Calculated properties

r2SCAN+rVV10 predicts that Rb4PbGe3Br12 (space group Im-3m) has a Ge-site field-gradient asymmetry parameter of 0.00, a magnitude of e²qQ/h at the Ge site of 9.33 MHz and a max. NQR freq. (Ge) of 1.55 MHz.
r2SCAN meta-GGA gives Mo2N (space group Pmmn, No. 59) a ratio of absorption cross-section to particle volume for a small sphere suspended in water at wavelengths of 400 to 700 nm of 7.7 μm²/μm³ and a ratio of absorption cross-section to particle volume for a small sphere suspended in water at wavelengths of 700 to 1350 nm of 3.4 μm²/μm³.
r2SCAN meta-GGA gives La2Ir4ZnSi3 (space group P-4m2, No. 115) a N(EF) of 0.62 per eV per atom.
r2SCAN meta-GGA gives Sr3PtZn2 (space group Pnma, No. 62) a Sr 4d PDOS at EF (states/eV/Sr atom) of 0.73, a Pt 5d PDOS at EF (states/eV/Pt atom) of 0.17 and a Zn 3d PDOS at EF (states/eV/Zn atom) of 0.006.
r2SCAN meta-GGA predicts that SrPt2Sn2 (space group C2/m, No. 12) has a number of 5d electrons per platinum atom in filled states of 9.2, a normalized first moment of the occupied Pt 5d projected density of states about EF of -3.31 eV, a number of 5s electrons per tin atom in filled states of 1.5, a normalized first moment of the occupied Sn 5s projected density of states about EF of -7.68 eV, a number of 5p electrons per tin atom in filled states of 2.9 and a normalized first moment of the occupied Sn 5p projected density of states about EF of -3.28 eV.
r2SCAN meta-GGA predicts that Pd4Pt2Ag (space group R-3m, No. 166) has a N(EF) of 1.32 per eV per atom.
r2SCAN+rVV10 predicts that KNaZrCl6 (space group P-31c, No. 163) has an E_f of -2.23 eV/atom.
r2SCAN meta-GGA predicts that BaAu11Al (space group C2/m, No. 12) has an unscreened Drude ħω_p of 4.61 eV, a lowest bare plasma energy over all polarisations of 3.86 eV, a negative of the ratio of the real to the imaginary part of the permittivity at 633 nm of 0.81, a solar absorptivity of the opaque material of 32 %, a daylight transmittance of a 10 nm film of 34 % and a hyperbolic bandwidth of 0.00 eV.